First-principles data

crystal; symmetry; theory; result
Ca2 F7 K3; I4/mmm; r2SCAN+rVV10; "calculated density 2.60 g/cm^3; E_compound − E_competing phases 42 meV/atom; energy of cohesion 4.70 eV atom⁻¹"
Hg1 O8 Re2(0001) surface; P-3m1; r2SCAN+rVV10; "semi-local DFT electron affinity (EA) 5.22 eV; ionisation energy I at the semilocal level 9.05 eV"
Ga1 S1 Se4 Y6(131) surface; C2/m; r2SCAN+rVV10; work function φ 2.8 eV
MgGeAs2; I-42d; DD-RSH-CAM with spin-orbit coupling; calculated band gap 1.7 eV